{"compound": "Ti₂V₂CN₃", "space_group": "Cmmm, orthorhombic", "method": "r²SCAN+rVV10", "electronic DOS in a window of about ±0.2 eV centered on the Fermi energy [states/eV per atom]": 0.502}
{"compound": "anti-ThCr2Si2-type Er₂BiO₂", "method": "MGGAC", "electronic DOS in a window of about ±0.2 eV centered on the Fermi energy [states/eV per atom]": 0.148, "near-EF spin polarization [%]": -24.96, "maximum local spin moment [μ_B]": 2.941}
{"compound": "TiVN", "space_group": "P4/nmm, tetragonal", "method": "optB86b-vdW", "electronic DOS in a window of about ±0.2 eV centered on the Fermi energy [states/eV per atom]": 0.477}
{"compound": "HfTiMnRh", "space_group": "P4mm", "method": "LDA", "electronic DOS in a window of about ±0.2 eV centered on the Fermi energy [states/eV per atom]": 0.262, "⟨vF⟩ [10⁵ m/s]": 4.002}